First-principles data

Sb_Mg-doped MgZnO₂ (Pmc21) at 12.5% site fraction, 2.6×10²¹ Sb/cm³, long-range-ordered alloy, q = 0 dopant with periodic images, r2SCAN lattice of the undoped host, site point group m, no SOC by LAK on r²SCAN geometries (remark: not checked against measurements; the host is distorted throughout the cell; another form is close in energy, and other methods may prefer it) => calculated mean energy of the majority-spin Sb p level in the gap relative to the VBM 2.96 eV, calculated majority-spin Sb p gap-level bottom above the VBM 2.89 eV, calculated E_top(Sb p, majority spin, in gap) − E_VBM 3.02 eV, filling fraction of the majority-spin Sb p impurity level within the gap 100 %, localisation on Sb of the majority-spin Sb p defect level in the gap 51 %